Simulation summary

PET-OMAD-S (machine-learned potential) run on orthorhombic Mg3ZnO4 [Cmmm, No. 65] finished: θD^el = 767.3 K
GFN1-xTB (tight binding) run on Ga5P4As [Cm] finished: θD^el = 356.6 K